| formula | symmetry | functional | remark | harmonic mean of the directional hole effective masses [m_0] |
|---|---|---|---|---|
| Sn3CdS4 | P-43m, cubic | r²SCAN+rVV10 | doubtful: the gap is so narrow that the bands may be inverted | 0.613 |